Computed values

Task: estimate the DFT-HSE06 result for the (11-20) surface plane of Ni3Co (P-6m2) (3.7 Å thick film) (remark: doubtful: the cells may be in different spin or electronic states, so their differences needn't come from the stated change).
Answer: magnetic moment 1.17 μB per atom